{"compound": "amorphous InGaZnO4 of low density (5.24 g/cm³)", "system": "Zn atom (bonded to 4 O; 3.73 Å from the defect) at an O vacancy holding two H (charge 0; as two H on metals; the missing O was bonded to 2 In and 1 Ga; nearest metals Ga at 1.8 Å, In at 2.3 Å, In at 2.4 Å, Ga at 3.2 Å and Ga at 3.4 Å)", "method": "HSE06 on r2SCAN geometries", "remark": "such values missed their lab check; a learned potential made the glass", "⁶⁷Zn NQCC (C_Q) [MHz]": 25.4}